DFT results

A neutral Ca antisite on the Au site in CaAuZn₂Ge (I4mm) (calculated in a cell of 25 atoms) was studied in r2SCAN meta-GGA, where its density of electronic states g(E) within roughly 0.4 eV on either side of the Fermi level equals 0.307 states/eV per atom.
A neutral Hf-site vacancy in K₂HfTaO₆ (Fm-3m) (40-atom host supercell, chemical potentials taken from the elemental phases) was studied in r2SCAN meta-GGA, where its E_form equals 19.68 eV.